First-principles data

Within PBEsol on HSE06 geometries, Ir on Al's site in alpha-Al2O3 [R-3c] (charge -3, spin 1/2, about C1 symmetry, nucleus: Ir with 3 O at 1.98 to 2.25 Å, part of the defect and with the most spin) (remark: transition-metal guests' couplings missed their lab check; this charge is never the stable one; much of the isotropic part may be the PAW potential's error; the PAW potential made test molecules' isotropic parts too large; the orbital term is left out, and may be large; the isotropic part lacks core polarization) is found to have a ¹⁹³Ir isotropic hyperfine coupling constant A_iso of 297 MHz.